First-principles data

Cu₂CdGeTe₃S (Cm, monoclinic), Va_Ge defect by r2SCAN+rVV10 with HSE06 band edges => (2-/3-) CTL above the VBM 0.62 eV, (2-/3-) CTL below the CBM 0.14 eV
Mg₂VN₃ (Cmc2₁, orthorhombic), Va_N defect, site multiplicity 8, Wyckoff letter b, coordinates 0.15, 0.18, 0.58 by DD-RSH-CAM (remark: further charges may be stable) => (2+/+) CTL above the VBM 1.43 eV, (2+/+) CTL below the CBM 2.32 eV, (+/0) CTL above the VBM 1.96 eV, (+/0) CTL below the CBM 1.79 eV